Calculated properties

## iridium (Fm-3m, cubic), freestanding (110) thin film (t = 1.77 nm), thickness of 13 atomic planes
PBEsol on rescaled r²SCAN geometries results
remark: not checked against measurements
formation energy per atom relative to the parent bulk crystal at 0 K: 0.332 eV atom⁻¹
excess energy normalized by the nominal surface area at 0 K: 3.33 J m⁻²